DFT results

Compound; Space group; System; Theory; ρλ along the c-axis [10⁻¹⁶ Ω m²]
BaAlZn2Ga2; P-3m1; on the lattice of BaMgZn2Ga2; r2SCAN; 28.59